optB88-vdW//rev-vdW-DF2 run on the reaction H2* → 2 H* on Si-terminated Mo3Si(110) precovered with 8.9 Cl per nm², 1.35 nm² cell (remark: not checked against measurements) finished: ΔE of reaction with adsorbates at infinite separation = -0.21 eV
TASK on r2SCAN geometries run on 4H-SiC (P63mc) with Cd on 1.56% of the C sites (7.6×10²⁰ cm⁻³), periodic array of neutral dopants, site beside 4 Si (hexagonal), at the undoped r2SCAN lattice, site symmetry 3m, no spin-orbit coupling (remark: not checked against measurements) finished: mag. moment/dopant = 2 μ_B, μ(Cd) = 0.43 μ_B, local magnetic moment on the neighbors of Cd = 0.46 μ_B
DFT-r2SCAN run on amorphous indium gallium oxide with an atomic In:Ga ratio of 1:5, O atom (bonded to 1 In and 2 Ga; 3.99 Å from the defect) at an O vacancy (charge +2; the missing O was bonded to 1 In and 2 Ga; nearest metals In at 1.9 Å, Ga at 2.0 Å, Ga at 2.6 Å, Ga at 2.7 Å and In at 3.3 Å) (remark: such values missed their lab check; a learned potential made the glass; includes a lasting rearrangement of the glass) finished: ¹⁷O QCC (C_Q) = 6.06 MHz, asymmetry parameter η of the electric field gradient tensor = 0.24
transition-state theory with Eckart tunneling on r2SCAN-D4//ωB97X-D3(BJ) run on protonolysis reaction In(CH3O)2(CH3)(g) + CH3OH(g) → In(CH3O)3(g) + CH4(g) (remark: the same calculation in ωB97M-V missed its lab check on rates) finished: log₁₀[k∞(100 °C)/(cm³ molec⁻¹ s⁻¹)] = -21.7, log₁₀[k∞(200 °C)/(cm³ molec⁻¹ s⁻¹)] = -20.3, log₁₀[k∞(300 °C)/(cm³ molec⁻¹ s⁻¹)] = -19.3, log₁₀[k∞(400 °C)/(cm³ molec⁻¹ s⁻¹)] = -18.5
ωB97M-V//r2SCAN+rVV10 run on BMe3 adsorbed on bare monoclinic HfO2(-111), coverage 0.76 per nm², intact (remark: not checked against measurements) finished: energy of adsorption, negative when adsorption is favorable = -1.42 eV
PBEsol on HSE06 geometries run on monoclinic gallium oxide, gallium-site technetium, charge +3, spin 1/2, on the Ga site with 4 O at a mean 1.84 Å, about Cs symmetry, nucleus: Tc with 4 O at 1.73 to 1.76 Å, part of the defect and with the most spin finished: N↑ − N↓ in the atom's Voronoi cell = 0.624 electrons
r2SCAN ΔSCF on r2SCAN+rVV10 geometries run on bare, unpassivated (10-10) AlN, C atom (in C4F3; bonded to 2 C, and to N of the surface) of reacted hexafluorobutadiene (split into 3 × F (on Al) and C4F3 (on Al and N)), adsorption density 1.08 nm⁻² (remark: not checked against measurements; other products may be lower; less sure, as electrons probably drifted into a level that the hole pulls down) finished: carbon 1s core-level binding-energy shift relative to carbon bonded to 2 carbon and F in gaseous C4F6 = -2.80 eV, final-state (screening) part of the C 1s shift (relative to C bonded to 2 C and F in gaseous C4F6) = -2.26 eV
DFT-r2SCAN run on amorphous In-Ga-Zn oxide (In:Ga:Zn = 2:1:3), O atom (bonded to 3 In and 1 Zn at 1.91 to 2.22 Å), defect-free, quenched sample 4 (remark: such values missed their lab check; a learned potential made the glass) finished: ¹⁷O QCC (C_Q) = 1.89 MHz, asymmetry parameter η of the electric field gradient tensor = 0.42
r2SCAN+rVV10 run on one O atom on free-standing graphene with a divacancy whose 4 rim atoms are replaced by O, at the saddle point for passage through the sheet (remark: bonds of the sheet break open; changing places with one of the sheet's atoms may be far easier; changing places with one of the sheet's atoms is probably far easier) finished: separation from the middle plane of the host sheet = 1.55 Å, atoms-in-molecules (Bader) charge of the oxygen atom = -1.08 e, on-site magnetic moment of O within the PAW radius = 0.00 μ_B, shortest distance between the guest O and the C atoms of the sheet = 1.22 Å, maximum displacement d_max of any atom in the sheet = 2.19 Å, sheet deformation energy = 4.34 eV
rev-vdW-DF2 run on Ir(hfac)(CO)2 adsorbed on Ir(211) precovered with 4.4 Al per nm², 1.82 nm² cell, hfac: hexafluoroacetylacetonate (remark: this method missed its lab check on clean surfaces; it may split as it lands) finished: Ead (negative = bound) = -5.51 eV
HISS run on alpha-quartz GeO2 [P3_121], Ge vacancy (VGe), spin magnetic moments of 1 and 0 μB in charge states -3 and -4, respectively (remark: one charge is never the lowest (negative U); an unsure charge correction; such values missed their lab check) finished: vertical emission energy for recombination of a conduction band electron with the defect in charge state -3 = 0.29 eV, E_opt (vertical), electron photoionization to the conduction band from charge -4 = 4.59 eV, vertical emission energy for radiative hole capture at charge state -4 = 2.32 eV, vertical photoionization energy for hole emission from charge state -3 = 6.63 eV
rev-vdW-DF2 on r2SCAN+rVV10 geometries run on a-SiO2 (1 OH per 6 Si, Si36O75H6 supercell), reaction Si-OH + CH3OH → Si-OCH3 + H2O of one molecule with one Si-OH bond, single typical site, bond length 1.61 Å, target Si coordination: 4 O, leaving O coordination: 1 H and 1 Si, angle to the bond at O: 127° (remark: barely checked against measurements; the glass is a bond-switching model; probably about 0.2 eV too low, to judge by coupled cluster on molecules; the highest of 2 saddles; a higher saddle may lie on the way) finished: ETS (vs. free gas + empty glass) = 1.03 eV, activation energy relative to the molecule's lowest-energy state next to the bond = 1.45 eV
r2SCAN+rVV10 on r2SCAN geometries run on interstitial Y in a-Si:H with 10 at.% H, q = +2 e, Fermi level in mid-gap, arithmetic mean over the global-minimum sites of the cells (remark: not checked against measurements; a learned potential made the glass; charge or spin leaves the guest in some cells; the glass settled further in some cells) finished: solution energy referenced to bulk Y = -1.15 eV, E_sol vs. isolated Y atom = -5.48 eV
r2SCAN on HSE06 geometries run on theta-Al2O3, pair made of Si substituting for Al and Si substituting for Al (SiAl–SiAl), charge -1, spin 1/2, on the Al site with 4 O at a mean 1.77 Å and the Al site with 6 O at a mean 1.93 Å, about Cs symmetry, nucleus: Al with 4 O at 1.77 to 1.82 Å, 2.72 Å from the atom with the most spin, mean of 2 alike (remark: this charge is never the stable one) finished: ²⁷Al CQ = -2.98 MHz, N↑ − N↓ in the atom's Voronoi cell = 0.149 electrons
HSE06 on r2SCAN geometries run on GaAs [F-43m], As-site N at the 30° Ga-core Shockley partial, Burgers vector 1/6⟨112⟩, line along ⟨110⟩, glide plane (111), core structure: glide set, with its core atoms paired along the line, one defect per 16.0 Å of line (remark: the same calculation in r2SCAN missed its lab check in Si) finished: segregation energy to the dislocation for charge state 0, sign chosen so that positive means attraction = 0.47 eV
r2SCAN on r2SCAN+rVV10 geometries run on low-k organosilicate glass (SiCOH) with a 1:3 CH3:Si ratio (Si30C10O55H30 supercell), reaction Si-O + H2S → Si-SH + H-O of one molecule with one Si-O bond, one site chosen for a low-lying TS, d(Si–O) = 1.62 Å, ∠Si–O–Si = 122°, 4 O on the attacked Si, 2 Si on the leaving O (remark: not checked against measurements; the glass is a bond-switching model) finished: energy of the pre-reaction complex relative to the gas-phase molecule and the bare glass = -0.21 eV
DFT-r2SCAN run on Ti2CN [I41/amd], Cr migration by the interstitial mechanism, an ordered alloy finished: Bader charge on Cr at the saddle point = 0.83 e, m_Cr at the TS = 0.33 μ_B, V_rel (saddle point) = 18.9 Å^3, minimum Cr-N distance at the transition state = 1.80 Å, minimum Cr-C distance at the transition state = 1.87 Å, minimum Cr-Ti distance at the transition state = 2.07 Å
DFT-r2SCAN run on polar orthorhombic (Pca21) ZrO2 with Sn on 6.25% of the cation sites, (001)-oriented film at -2% epitaxial strain, biaxial, one Zr30Sn2O64 special quasirandom structure, uniform switching through the Pbcm phase, oxygen ions passing through the cation planes (remark: the same calculation in r2SCAN+rVV10 missed its lab check; real films switch at far lower fields) finished: Ec,int from the path's maximum slope, forward direction = 13.7 MV/cm, theoretical intrinsic coercivity from the steepest slope of the polarization-reversal path, backward = 13.7 MV/cm
r2SCAN+rVV10 run on polar orthorhombic (Pca21) HfO2 with Al on 6.25% of the cation sites and Mo on 3.12% of the cation sites, σ = 0, single SQS configuration, Hf29Al2MoO64 finished: effective coordination number (ECN) of Al = 5.6, d_mean(Al), bond length = 1.962 Å, effective coordination number (ECN) of Hf = 6.6, d_mean(Hf), bond length = 2.123 Å, effective coordination number (ECN) of Mo = 5.5, d_mean(Mo), bond length = 1.921 Å
HSE06 on r2SCAN geometries run on a-In–Ga–Zn–O with cation ratio In:Ga:Zn = 1:4:1, Ga atom (bonded to 4 O; 3.06 Å from the defect) at an O vacancy (charge +2; the missing O was bonded to 2 In and 1 Ga; nearest metals In at 2.3 Å, Ga at 2.7 Å, In at 2.8 Å, Ga at 3.1 Å and Ga at 3.3 Å) (remark: such values missed their lab check; a learned potential made the glass) finished: ⁷¹Ga quadrupole coupling C_Q (eQV_zz/h) = 16.4 MHz
DFT-r2SCAN run on Al substituted for W at the coincidence interface of tetragonal WSi2(110) and the Si-terminated 3C-SiC(111) surface, substitutional on W (1.3 Å from the interface plane, one solute per 0.71 nm²), 4:9 commensurate cells, misorientation 0.2°, SiC strains -1.7% and -2.5% (remark: not checked against measurements; an idealized interface, with no sites tried inside the SiC) finished: E_seg relative to a substitutional site in bulk WSi2 (negative if bound) = -2.01 eV
LAK on r2SCAN geometries run on amorphous gallium zinc oxide with an atomic Ga:Zn ratio of 5:1, Ga atom (with a share of the trapped electrons; neighbours O at 1.86, 1.88 and 1.98 Å; nearest metal Ga at 2.38 Å; 1.7 Å from the defect) at an O vacancy with one H 3.9 Å away (charge -1; as H on metal; the missing O was bonded to 2 Ga and 2 Zn; the metals nearest to the vacant site are Ga at 1.4 Å, Ga at 1.7 Å, Ga at 2.1 Å, Ga at 3.0 Å and Ga at 3.6 Å) (remark: such values missed their lab check; a learned potential made the glass; metals trap two of the electrons) finished: ⁷¹Ga quadrupole coupling C_Q (eQV_zz/h) = -29.7 MHz, asymmetry parameter η of the electric field gradient tensor = 0.70
DFT-HSE06 run on an O vacancy near the interface of amorphous HfO2 on amorphous Al2O3, 1.9 Å into the amorphous HfO2 from interface 1 (remark: one site in one model; the glass itself may hold the carrier; the defect moves or rebonds away from this site; a lower structure may be missing; this method missed its lab check) finished: +2/-2 CTL referenced to the VBM of amorphous HfO2 = 4.60 eV
transition-state theory on PBEsol with r2SCAN+rVV10's prefactor run on isolated Pt adatom on monolayer MoS2 under 3% biaxial tensile strain (remark: the same calculation in r2SCAN+rVV10 missed its lab check on barriers) finished: single-path hopping rate in the most favourable direction at 25 °C = 3.9 s⁻¹, single-path hopping rate in the most favourable direction at 100 °C = 890 s⁻¹, single-path hopping rate in the most favourable direction at 250 °C = 430000 s⁻¹, single-path hopping rate in the most favourable direction at 400 °C = 1.3e+07 s⁻¹